Computed values

Compound & System & Functional & Remark & Initial-state part of the C 1s shift (relative to interstitial C at charge +4) [eV] \\
\hline
beta-gallium sesquioxide & (C$_\text{O}$–C$_\text{O}$) defect complex, charge +2, on the O site with 3 Ga at 1.84 to 1.94 Å, atom: C with 1 C at 1.25 Å and 3 Ga at 2.01 to 2.31 Å, part of the defect & r²SCAN ΔSCF & such values missed their lab check & -6.88 \\